Computed values

formula; system; method; remark; result
the reaction CH3C(N)N* → CH3CN* + N* on Co(0001); -; optB88-vdW//rev-vdW-DF2; "the same calculation in rev-vdW-DF2 missed its lab check; the program warned about an electronic state"; reaction barrier measured from the adsorbed reactant 0.78 eV
dissociation of adsorbed SiIOC(CH3)(CHC(CH3)(O)) into adsorbed SiOC(CH3)(CHC(CH3)(O)) and an adsorbed I atom on the Co/Si-terminated (100) surface of CoSi; -; RPBE//rev-vdW-DF2; close to its periodic image, so may depend on the cell's size; reaction barrier measured from the adsorbed reactant 0.57 eV
the reaction Ni(CO)3* → Ni(CO)2* + CO* on Si-terminated NiSi2(111); -; r2SCAN+rVV10//rev-vdW-DF2; "the same calculation in rev-vdW-DF2 missed its lab check; the saddle has no imaginary mode on a rigid slab; the top lies below the separated reactants or products"; reaction barrier measured from the adsorbed reactant 0.36 eV
dissociation of adsorbed CH3NH into CH2NH* and H* on Al-terminated θ-CuAl2(001); -; r2SCAN+rVV10//rev-vdW-DF2; "the same calculation in rev-vdW-DF2 missed its lab check; the barrier may be too low, as DFT didn't follow the whole path"; reaction barrier measured from the adsorbed reactant 1.69 eV
Ta(NH2)F3* → Ta(HF)(NH)F2* on the N-terminated ε-TaN(10-11) surface; -; optB88-vdW//rev-vdW-DF2; the same calculation in rev-vdW-DF2 missed its lab check; reaction barrier measured from the adsorbed reactant 2.09 eV
reaction Ru(chd)(CO)3* → Ru(cyclo[CH2CHCHCHCHCH])(CO)3* + H* on Ru(0001) precovered with 1.3 chd per nm²; 1.59 nm² cell, chd: 1,3-cyclohexadiene; optB88-vdW//rev-vdW-DF2; "the same calculation in rev-vdW-DF2 missed its lab check on clean surfaces' barriers; the search may have missed a lower arrangement of the layer"; "reaction barrier measured from the adsorbed reactant 0.55 eV; transition-state energy referenced to the vapor-phase reactant -2.90 eV; transition-state destabilization relative to the clean surface, both energies referenced to the gas (positive = less stable) -0.04 eV"
reaction NbCp2* → Nb(cyclo[CCHCHCHCH])(Cp)* + H* on Si-terminated NbSi2(10-12); -; r2SCAN+rVV10//rev-vdW-DF2; the same calculation in rev-vdW-DF2 missed its lab check; reaction barrier measured from the adsorbed reactant 0.42 eV
CH3CHO_ad → CH3CO_ad + H_ad on δ-Ni2Si (100) (Ni-terminated, axes b < a < c); -; RPBE//rev-vdW-DF2; -; "reaction barrier measured from the adsorbed reactant 0.30 eV; transition-state energy referenced to the vapor-phase reactant -0.03 eV"